First-principles data

r²SCAN+rVV10 with independent particles and HSE06's gap run on InSbO4 [I41md] finished: high-frequency dielectric constant ε∞ in the independent-particle approximation = 3.89, polarization anisotropy of the absorption onset = 0.51 eV, photovoltaic efficiency limit for an absorber thickness of 500 nm = 5.5 %, linear absorption coefficient at a wavelength of 589 nm = 0.00 per μm
GGA-PBE run on NaCaCd₂ [Fm-3m] finished: ρ = 4.31 g cm⁻³, ΔE vs. competing phases = 73 meV per atom, energy of cohesion = 1.31 eV atom⁻¹, DOS at EF = 0.75 per eV per atom